First-principles data

formula & space group & case & theory & remark & result \\
\hline
HfCoGa2 & Cmcm & - & r2SCAN & - & bulk modulus 157 GPa \\
Hf4NbS8Te2 & P3m1 & - & r²SCAN+SOC & - & density of states within about 0.4 eV of the Fermi level 0.285 states/eV per atom \\
ZnSiN2 & R-3m & - & PET-OMAD-S (machine-learned potential) & without LO-TO splitting & highest zone-center phonon frequency 1187 cm-1 \\
NaGdO2 & R-3m & - & r2SCAN & - & calculated band gap 4.19 eV \\
Zr3O & P6322 & under biaxial strain of -1.5% in the (11-20) plane & PET-MAD-S 1.6 (machine-learned potential) & - & energy relative to the unstrained cell 6.169 meV/atom; mean in-plane stress, positive in tension -3.515 GPa \\
Ba4AsS3 & Pm-3m & - & PBEsol & without LO-TO splitting & highest zone-center phonon frequency 167 cm-1 \\
Au2In2Sb & P-3m1 & under biaxial strain of +2% in the (0001) plane & SevenNet-0 (machine-learned potential) & - & energy relative to the unstrained cell 2.424 meV/atom; mean in-plane stress, positive in tension 0.729 GPa \\
NbPtS2Se2 & Pm & pressure: 4 GPa & GFN1-xTB (tight binding) & doubtful: it relaxed to a cell whose proportions differ from the given one's by over 8% & volume 16.0 Å³/atom \\